Simulation summary

Within DFT (r2SCAN), a (100)-oriented surface of Ge1 V7 (space group No. 139) (film thickness 10.5 Å) is found to have a calculated band gap of 0.00 eV.
A (101)-oriented surface of Hf3 Zn2 (space group No. 123) (film thickness 9.5 Å) was studied in HISS, where its calculated band gap equals 0.00 eV.